DFT results

aluminum nitride (AlN), Y_Al-Vac_N pair, -2 charge state, S = 1/2, symmetry close to Cs
functional: hybrid DFT (HSE06)
total spin population on the Al atoms: 0.50 electrons
total spin population on the N atoms: 0.24 electrons
total spin population on the Y atoms: 0.26 electrons

corundum (alumina), Y_Al-Y_Al pair, +2 charge state, S = 1, near-C1 symmetry
functional: DD-PBE0 on HSE06 geometries
total spin population on the Al atoms: -0.04 electrons
total spin population on the O atoms: 2.03 electrons
total spin population on the Y atoms: 0.01 electrons